First-principles data

Pd3Co5 (space group No. 187), ε_[0001] = +1%, uniaxial / PBE / average transverse strain -0.257 %
delta-MoN (space group P63mc), -1.5% uniaxial strain along [0001] / PBEsol / average transverse strain 0.479 %
MgCd2PAs (space group P3m1), +2.4% uniaxial strain along [11-20] / PBEsol / average transverse strain -0.781 %
Pt2MoTaSe8 (space group No. 187), ε_[1-100] = +0.8%, uniaxial / r²SCAN+rVV10 / average transverse strain -0.200 %